Simulation summary

SnZnBaAs (space group I4/mmm), spin-orbit: if heavy by the Boltzmann equation for a metal (on r²SCAN's electron-phonon coupling, with PBEsol's spin-orbit correction) -> phonon contribution to the electrical resistivity at 300 K at the r2SCAN level, with any spin-orbit coupling (SOC) correction included 36.34 μΩ-cm, phonon contribution to the resistivity at T = 300 K along the best-conducting axis 24.39 μΩ-cm, resistivity anisotropy ρ_max/ρ_min 72.98, electron λ_mfp (300 K, r2SCAN, any SOC correction applied) 7.2 nm, Drude momentum relaxation time of electrons at 300 K in r2SCAN, with any spin-orbit coupling correction included 6.8 fs, line resistivity at 8 nm linewidth and 300 K (square cross-section, r2SCAN with any spin-orbit coupling correction) 41.5 μΩ-cm
Hf4InGaC2 (space group P-6m2), spin-orbit: if heavy by the Boltzmann equation for a metal (on r²SCAN's electron-phonon coupling, with PBEsol's spin-orbit correction) -> phonon contribution to the electrical resistivity at 300 K at the r2SCAN level, with any spin-orbit coupling (SOC) correction included 16.38 μΩ-cm, electrical resistivity due to phonon scattering at 300 K in the direction of highest conductivity (r²SCAN plus any spin-orbit coupling correction) 11.49 μΩ-cm, maximum-to-minimum directional resistivity ratio from r2SCAN with any spin-orbit coupling correction 9.50, electron λ_mfp (300 K, r2SCAN, any SOC correction applied) 12.2 nm, Drude momentum relaxation time of electrons at 300 K in r2SCAN, with any spin-orbit coupling correction included 18.1 fs, line resistivity at 8 nm linewidth and 300 K (square cross-section, r2SCAN with any spin-orbit coupling correction) 20.0 μΩ-cm
LaCa2Na5N2 (space group P-3m1), spin-orbit: if heavy by phonons alone in r²SCAN, at 300 K -> phonon contribution to the electrical resistivity at 300 K at the r2SCAN level, with any spin-orbit coupling (SOC) correction included 6.74 μΩ-cm, electron λ_mfp (300 K, r2SCAN, any SOC correction applied) 32.2 nm
Sn2InPtIr2 (space group Amm2), spin-orbit: if heavy by the Boltzmann equation for a metal (on r²SCAN's electron-phonon coupling, with PBEsol's spin-orbit correction) -> phonon contribution to the electrical resistivity at 300 K at the r2SCAN level, with any spin-orbit coupling (SOC) correction included 11.48 μΩ-cm, phonon contribution to the resistivity at T = 300 K along the best-conducting axis 4.37 μΩ-cm, resistivity anisotropy ρ_max/ρ_min 15.54, electron λ_mfp (300 K, r2SCAN, any SOC correction applied) 13.5 nm, Drude momentum relaxation time of electrons at 300 K in r2SCAN, with any spin-orbit coupling correction included 14.9 fs, line resistivity at 8 nm linewidth and 300 K (square cross-section, r2SCAN with any spin-orbit coupling correction) 6.8 μΩ-cm
Ba2N (space group R-3m), spin-orbit: if heavy by phonons alone in r²SCAN, at 300 K -> phonon contribution to the electrical resistivity at 300 K at the r2SCAN level, with any spin-orbit coupling (SOC) correction included 65.21 μΩ-cm, electron λ_mfp (300 K, r2SCAN, any SOC correction applied) 7.9 nm
NiSc4B6 (space group Cmmm), spin-orbit: if heavy by phonons alone in r²SCAN, at 300 K -> phonon contribution to the electrical resistivity at 300 K at the r2SCAN level, with any spin-orbit coupling (SOC) correction included 14.80 μΩ-cm, electron λ_mfp (300 K, r2SCAN, any SOC correction applied) 8.9 nm